H interstitial in amorphous InGaZnO4 (cooling rate 3 K/ps), mean across sites | DD-PBE0 (remark: a learned potential made the glass; not checked against measurements; in r2SCAN it would probably ionise first at some sites) | lowest single-hop barrier (charge -1, H moves among the metals) 0.70 eV
O vacancy filled by one H in amorphous In-Ga-Zn oxide, In:Ga:Zn atomic ratio 5:1:6, mean across sites | DD-PBE0 (remark: a learned potential made the glass; not checked against measurements; in r2SCAN it would probably ionise first at some sites) | lowest single-hop barrier (charge +1, from H on metal to a hydroxyl) 1.16 eV | lowest single-hop barrier (charge +1, H moves among the metals) 1.37 eV
interstitial hydrogen in amorphous indium zinc oxide (In:Zn = 1:5), mean over 16 sites with 3 Zn around the hydroxyl's O | hybrid DFT (HSE06) (remark: a learned potential made the glass; not checked against measurements) | lowest single-hop barrier (charge +1, the proton moves to another O) 0.61 eV
oxygen vacancy (V_O) in amorphous indium gallium zinc oxide with In:Ga:Zn = 1:2:1, mean across sites | HISS (remark: a learned potential made the glass; not checked against measurements) | lowest single-hop barrier (charge +2, the vacancy moves) 0.64 eV